K2Ag2TiS4 [P1]
functional: r2SCAN0
remark: doubtful: it includes the strain energy of another functional's geometry
energy relative to the C222 ordering with 100% unlike pairs: 106.0 meV per atom

Rb2Li2ZrS4 [P1]
functional: GGA-PBEsol
energy relative to the C222 ordering with 100% unlike pairs: 107.3 meV per atom

Ag₂Cs₂Se₄Zr [C2, No. 5]
functional: revTPSS
remark: doubtful: it includes the strain energy of another functional's geometry
energy relative to the C222 ordering with 100% unlike pairs: 121.4 meV per atom